Computed values

| Compound | Space group | System | Functional | Remark | Result | measured |
|---|---|---|---|---|---|---|
| Si3Sr2 | Cmcm | (001) plane strained biaxially by -2.4% | r2SCAN meta-GGA | - | strain energy 8.277 meV/atom; average in-plane stress (tensile positive) -2.423 GPa | - |
| ordered Hf0.5Zr0.5STe | - | atomically thin sheet | r2SCAN+rVV10 | doubtful | vacuum work function 5.1 eV | - |
| Al4Ce2PdPt5 | Cmmm | - | HSE06 hybrid DFT | - | spin polarization near the Fermi level 3.54 %; maximum local spin moment 1.000 μB | - |
| ordered ZnSe0.5Te0.5 | R3m | - | HSE06 hybrid DFT | - | computed lowest direct band-gap energy E_dir 1.581 eV | ZnSe0.5Te0.5 (alloy, F-43m): band gap = 2.12 eV |
| ordered Cd0.25Hg0.25Zn0.5S | I-42m | - | r2SCAN meta-GGA | - | electron effective mass m* 0.15 mₑ | - |
| FeSn4 | P4/mcc | - | DFT (PBEsol) | - | E_f 0.0 eV/atom | - |
| Ir7Sb | Fm-3m | on the lattice of Pt7Sb | LDA (VWN) | - | electronic DOS in a window of about ±0.2 eV centered on the Fermi energy 0.852 states/eV per atom | - |
| GaMg3Sn4 | Pmmm | (001) plane strained biaxially by +0.5% | DFT-LDA | - | electronic DOS in a window of about ±0.2 eV centered on the Fermi energy 0.435 states/eV per atom | - |
| C6H11NO2 | Pna2_1 | at a pressure of 8 GPa | HSE06+D3 | - | electron effective mass m* 1.73 mₑ | - |
| MoTaW5 | Fmm2 | - | r2SCAN+rVV10 | - | electronic DOS in a window of about ±0.2 eV centered on the Fermi energy 0.381 states/eV per atom | - |
| Al5GePt4 | Cmmm | - | PET-OMAD-S (machine-learned potential) | - | lowest q = 0 optical phonon frequency ν_opt (minus sign if imaginary) -83.77 cm⁻¹ | - |
| LaNbP2 | R-3m | - | PET-MAD-S 1.6 (machine-learned potential) | - | V/N 21 Å³ per atom | - |